DFT results

| compound | symmetry | method | remark | result |
|---|---|---|---|---|
| Pd₅InGe | P4/mmm | r2SCAN meta-GGA | metallic, and in good metals electrons carry most of the heat | κ_e (Wiedemann–Franz, 300 K) 99 W/m-K; Pugh's ductility index (B/G) 2.88; longitudinal wave speed c_L 4.70 km/s; S-wave velocity V_S 2.29 km/s; average sound speed v_avg 2.57 km/s; characteristic Debye temperature Θ 303 K; minimal lattice thermal conductivity (k_min) 0.81 W/m-K |
| Sc₄BSe₃ | Cmmm | r2SCAN meta-GGA | metallic, and in good metals electrons carry most of the heat | κ_e (Wiedemann–Franz, 300 K) 28 W/m-K; Pugh's ductility index (B/G) 1.45; longitudinal wave speed c_L 6.14 km/s; S-wave velocity V_S 3.68 km/s; average sound speed v_avg 4.07 km/s; characteristic Debye temperature Θ 453 K; minimal lattice thermal conductivity (k_min) 1.0 W/m-K |
| Nb₃Se₂ | I4/mmm | r2SCAN+rVV10 | metallic, and in good metals electrons carry most of the heat | Wiedemann–Franz estimate of the electron thermal conductivity in r2SCAN at 300 K 27 W/m-K; Pugh's ductility index (B/G) 1.65; longitudinal wave speed c_L 4.32 km/s; S-wave velocity V_S 2.50 km/s; average sound speed v_avg 2.77 km/s; characteristic Debye temperature Θ 306 K; minimal lattice thermal conductivity (k_min) 0.71 W/m-K |
| Cu₃Ag | P4/mmm | r2SCAN meta-GGA | metallic, and in good metals electrons carry most of the heat | κ_e (Wiedemann–Franz, 300 K) 300 W/m-K; Pugh's ductility index (B/G) 3.20; longitudinal wave speed c_L 4.58 km/s; S-wave velocity V_S 2.15 km/s; average sound speed v_avg 2.42 km/s; characteristic Debye temperature Θ 307 K; minimal lattice thermal conductivity (k_min) 0.90 W/m-K |